Cs<sub>2</sub>LiCu<sub>3</sub>F<sub>12</sub> (space group R-3m); r²SCAN; nearest neighbours (Cu–F): 1.84 Å; nearest neighbours (Li–F): 2.03 Å; nearest neighbours (Cs–F): 3.03 Å